Computed values

Formula	Case	Method	Bader charge of Hf (ground state) [e]	Change in the Bader charge of Hf (from the perfect crystal) [e]
monoclinic HfO2	interstitial Hf (Hf_i), charge +4, atom: Hf with 7 O at 1.97 to 2.43 Å and 1 Hf at 2.67 Å, part of the defect	r2SCAN meta-GGA	2.42	-0.23